{"compound": "gas-phase CO elimination from InH3(CO)⁻ yielding InH3⁻", "method": "ωB97M-V//ωB97X-D3(BJ)", "remark": "not checked against measurements", "dissociation energy at 0 K [eV]": 0.26}
{"compound": "gas-phase cleavage of the parent ion AlH(OH)2⁺ into the fragment ion Al(OH)2⁺ and atomic H", "method": "ωB97M-V//ωB97X-D3(BJ)", "remark": "not checked against measurements; a structure keeps a stray imaginary mode", "dissociation energy at 0 K [eV]": 0.17}
{"compound": "bond cleavage in isolated TaCl(NH2)⁻ giving TaCl + NH2⁻", "method": "ωB97M-V//ωB97X-D3(BJ)", "remark": "not checked against measurements; a ground state's spin is unsure", "dissociation energy at 0 K [eV]": 4.79}
{"compound": "the gas-phase dissociation AuMe2(PMe3)⁺ → AuMe2 + PMe3⁺", "method": "ωB97M-V//ωB97X-D3(BJ)", "remark": "not checked against measurements", "dissociation energy at 0 K [eV]": 3.09}